DFT results

* GaN(0001) (0.75 ML OH and 0.25 ML H2O filling the Ga top sites) + 3.8 HF adsorbed per nm², 1.05 nm^2 surface supercell: r²SCAN+rVV10 (remark: a rebuilt layer, which a real surface needn't reach; from a provisional projection; the polar slab has an unscreened field; the starting surface has a lower form) mean ICOHP per F-Ga bond, added F with 1 Ga neighbors -6.33 eV, mean ICOBI per F–Ga bond, added F with 1 Ga neighbors 0.56